Formula & Functional & Result \\
\hline
a Σ3(112) grain boundary in Mo & DFT-r2SCAN & grain boundary energy 0.678 J m⁻²; excess volume ΔV/A 0.0680 Å; grain boundary specific resistivity 0.586 fΩ m² \\
pristine Σ9(221) Cu GB & PET-MAD (a learned potential) & grain boundary energy 0.876 J m⁻²; excess volume ΔV/A 0.253 Å \\
(21-30) GB in Ru & r2SCAN (VASP, on a learned potential's structure, cutoff ev: 450, mesh ang: 34, semicore: True) & grain boundary energy 1.94 J m⁻² \\